formula	system	method	remark	¹⁷O isotropic hyperfine coupling constant [MHz]	smallest-magnitude principal component of the oxygen-17 hyperfine interaction [MHz]	¹⁷O hyperfine tensor eigenvalue of second-largest magnitude [MHz]	largest-magnitude ¹⁷O A-tensor principal component [MHz]
amorphous InGaZnO4 (cooled at 3 K/ps)	O atom (neighbours Ga at 1.99 Å (which has 5 O), Zn at 2.00 Å (4 O), In at 2.27 Å (6 O), In at 2.44 Å (6 O); H at 2.19 Å; 2.2 Å from the defect) at interstitial H (charge 0; as H on metal; nearest metals Zn at 1.7 Å, Ga at 2.2 Å, Ga at 2.7 Å, In at 2.9 Å and Zn at 3.2 Å)	HSE06 on r²SCAN geometries	a learned potential made the glass; this form is never the stable one in HSE06	-61.0	-24.0	-24.0	-136